Computed values

PBEsol+SOC run on Rb2NbMnF6 in Fm-3m (remark: doubtful: a reported test of magnetic order or of stability may not show what is said of it) finished: net moment = 0.20 μB per atom
HSE06 run on ZnNi5V4O16 in C2/m finished: net moment = 0.38 μB per atom
rev-vdW-DF2 run on VPt2Se4Te2 in C2/m finished: net moment = 0.17 μB per atom
mBEEF run on Nb2Mn3Ge in R-3m finished: net moment = 0.83 μB per atom